DFT results

[BEEF-vdW] Au6LiAg (Cmmm): cell volume per atom = 18.1 Å³ per atom
[r²SCAN] SnGe₆C (P3m1, trigonal): cell volume per atom = 21.5 Å³ per atom
[LDA] Cr₂S₃Se (P3m1, trigonal), under 8 GPa: cell volume per atom = 14.2 Å³ per atom
[r²SCAN] Hg3Zn4S7 (I-4m2): cell volume per atom = 22.1 Å³ per atom